Simulation summary

Ga5Cd4KS12 (P1) by r2SCAN+rVV10 → shear modulus of elasticity 18 GPa, E 48 GPa